Computed values

When a Zn atom (neighbours O at 1.84, 1.89 and 1.96 Å; nearest metal Ga at 3.03 Å) in amorphous indium gallium zinc oxide with an atomic ratio of In:Ga:Zn = 2:1:1 (defect-free, quenched sample 6) is calculated with r2SCAN ΔSCF (remark: not checked against measurements; a learned potential made the glass), the core-level Zn 2p binding-energy shift (relative to its element's mean in the defect-free film) is 0.45 eV.
When a Zn atom (neighbours O at 1.92, 1.94 and 1.94 Å; H at 1.64 Å; nearest metal Zn at 2.68 Å; 1.64 Å from the defect) at an O vacancy holding one H (charge -1; as H on metal; the missing O was bonded to 1 In and 3 Zn; nearest metals Zn at 1.5 Å, Zn at 1.8 Å, In at 2.0 Å, Zn at 2.5 Å and Zn at 3.1 Å) in amorphous oxide of In and Zn in the atomic ratio 1:3 is calculated with r2SCAN ΔSCF (remark: not checked against measurements; a learned potential made the glass; it may ionize in a larger cell; metals trap two of the electrons, and in HSE06 such forms are almost never as stable as charge +1; without the cell's charged background, about 0.2 eV higher per unit of positive charge), the core-level Zn 2p binding-energy shift (relative to its element's mean in the defect-free film) is -0.01 eV.
We ran HSE06 ΔSCF on r2SCAN geometries on a Zn atom (neighbours O at 1.92, 1.96 and 2.15 Å; H at 1.61 Å; nearest metal Zn at 2.83 Å; 1.61 Å from the defect) at interstitial H (charge -1; as H on metal; nearest metals Zn at 1.6 Å, Zn at 1.7 Å, Zn at 2.9 Å, Zn at 3.1 Å and In at 3.3 Å) in low-density amorphous InGaZnO₄ (5.53 g/cm³) (remark: not checked against measurements; a learned potential made the glass; usually not the lowest form at this charge; without the cell's charged background, about 0.2 eV higher per unit of positive charge) and found that its core-level Zn 2p binding-energy shift (relative to its element's mean in the defect-free film) is -0.42 eV.
When a Zn atom (neighbours O at 2.07, 2.10, 2.13 and 2.27 Å; H at 1.67 Å; nearest metal In at 2.80 Å; 1.67 Å from the defect) at an O vacancy holding one H (charge -1; as H on metal; the missing O was bonded to 1 In and 3 Zn; nearest metals Ga at 1.5 Å, In at 1.8 Å, Zn at 2.5 Å, Zn at 2.6 Å and Zn at 3.3 Å) in amorphous In-Ga-Zn oxide (In:Ga:Zn = 1:1:4) is calculated with r2SCAN ΔSCF (remark: not checked against measurements; a learned potential made the glass; metals trap two of the electrons, and in HSE06 such forms are almost never as stable as charge +1; without the cell's charged background, about 0.2 eV higher per unit of positive charge), the core-level Zn 2p binding-energy shift (relative to its element's mean in the defect-free film) is 0.35 eV.
When a Zn atom (neighbours O at 1.95, 1.96, 2.02 and 2.05 Å; nearest metal In at 3.05 Å) in amorphous indium gallium zinc oxide with an atomic ratio of In:Ga:Zn = 2:2:1 (defect-free, quenched sample 8) is calculated with HSE06 ΔSCF on r2SCAN geometries (remark: not checked against measurements; a learned potential made the glass), the core-level Zn 2p binding-energy shift (relative to its element's mean in the defect-free film) is 0.44 eV.
We ran r2SCAN ΔSCF on HSE06 geometries on a Zn atom (bonded to 5 O at 1.98 to 2.30 Å; 2.7 Å from the defect's centre; 0.2 Å into the amorphous InGaZnO4 from the interface) at an O vacancy with added F (charge +1; 2.1 Å into the amorphous SiO2 from the interface) in a stack of all-amorphous SiO₂-on-InGaZnO₄ stack (remark: atoms' shifts narrowly missed their lab check; one small model of the interface; includes a wider rearrangement of the stack; atoms move off their sites) and found that its core-level Zn 2p binding-energy shift (relative to the mean line inside the amorphous InGaZnO4 without the defect) is 0.56 eV.
When a Zn atom (neighbours O at 1.96, 2.02 and 2.03 Å; H at 1.66 Å; nearest metal Zn at 2.83 Å; 1.66 Å from the defect) at an O vacancy holding one H (charge +1; as H on metal; the missing O was bonded to 4 Zn; nearest metals Zn at 2.0 Å, Zn at 2.1 Å, Zn at 2.2 Å, Zn at 2.6 Å and Zn at 3.6 Å) in amorphous oxide of In and Zn in the atomic ratio 1:5 is calculated with LAK ΔSCF on r2SCAN geometries (remark: not checked against measurements; a learned potential made the glass; includes a lasting rearrangement of the glass; without the cell's charged background, about 0.2 eV higher per unit of positive charge), the core-level Zn 2p binding-energy shift (relative to its element's mean in the defect-free film) is 0.31 eV.
When a Zn atom (neighbours O at 1.91, 1.92, 2.04 and 2.39 Å; nearest metal Zn at 2.97 Å; 2.15 Å from the defect) at an O vacancy (charge +2; the missing O was bonded to 1 In, 1 Ga and 1 Zn; nearest metals Zn at 2.1 Å, Ga at 2.7 Å, In at 2.9 Å, Zn at 3.4 Å and Ga at 3.5 Å) in amorphous In-Ga-Zn oxide (In:Ga:Zn = 1:2:1) is calculated with r2SCAN ΔSCF (remark: not checked against measurements; a learned potential made the glass; includes a lasting rearrangement of the glass; without the cell's charged background, about 0.2 eV higher per unit of positive charge), the core-level Zn 2p binding-energy shift (relative to its element's mean in the defect-free film) is 0.69 eV.
We ran HSE06 ΔSCF on r2SCAN geometries on a Zn atom (neighbours O at 1.88, 2.02 and 2.27 Å; H at 1.57 Å; nearest metal Zn at 3.11 Å; 1.57 Å from the defect) at an O vacancy holding two H (charge 0; as two H on metals; the missing O was bonded to 1 Ga and 3 Zn; nearest metals Ga at 1.8 Å, Zn at 2.0 Å, Zn at 2.2 Å, Zn at 2.2 Å and Ga at 3.0 Å) in amorphous In-Ga-Zn oxide (In:Ga:Zn = 1:3:2) (remark: not checked against measurements; a learned potential made the glass) and found that its core-level Zn 2p binding-energy shift (relative to its element's mean in the defect-free film) is 0.22 eV.
We ran LAK ΔSCF on r2SCAN geometries on a Zn atom (neighbours O at 1.87, 1.93, 1.99 and 2.00 Å; nearest metal Zn at 2.92 Å; 2.75 Å from the defect) at interstitial H (charge +1; as a hydroxyl; nearest metals Zn at 2.2 Å, In at 2.5 Å, In at 2.5 Å, Zn at 2.7 Å and In at 2.8 Å) in amorphous oxide of In and Zn in the atomic ratio 5:1 (remark: not checked against measurements; a learned potential made the glass; without the cell's charged background, about 0.2 eV higher per unit of positive charge) and found that its core-level Zn 2p binding-energy shift (relative to its element's mean in the defect-free film) is -0.35 eV.
We ran HSE06 ΔSCF on r2SCAN geometries on the Zn_Al–V_O complex in alpha-Al₂O₃ (charge -1, atom: Zn with 4 O at 2.03 to 2.35 Å and 2 Al at 2.58 to 2.61 Å, part of the defect) (remark: such values missed their lab check, which had only other elements) and found that its core-level Zn 2p binding-energy shift (relative to Zn on Al's site at charge -1) is 0.28 eV.
When the metal atom (of those within 4 Å) whose 1s level changes most at an O vacancy (charge +2) in amorphous In-Ga-Zn oxide (In:Ga:Zn = 1:3:6) is calculated with LAK ΔSCF on r2SCAN geometries (remark: not checked against measurements; a learned potential made the glass; without the cell's charged background, about 0.2 eV higher per unit of positive charge; some sites aren't minima in HSE06; some sites include a lasting rearrangement of the glass), the core-level Zn 2p binding-energy shift (relative to its element's mean in the defect-free film, mean over 12 sites where that is Zn) is 0.46 eV, the core-level Zn 2p binding-energy shift (relative to its element's mean in the defect-free film, lowest of 12 sites where that is Zn) is -0.66 eV, the core-level Zn 2p binding-energy shift (relative to its element's mean in the defect-free film, highest of 12 sites where that is Zn) is 1.11 eV, the core-level Zn 2p binding-energy shift (relative to its element's mean in the defect-free film, mean over the 9 sites where it's bonded to 3 O) is 0.65 eV and the core-level Zn 2p binding-energy shift (relative to its element's mean in the defect-free film, mean over the 3 sites where it's bonded to 4 O) is -0.09 eV.